Within r2SCAN+rVV10, molybdenum(110) (Im-3m) on sodium peroxide (10-10) (P-62m) (remark: this method failed a lab check: work of separation) is found to have an interface separation energy of 3.84 J m⁻².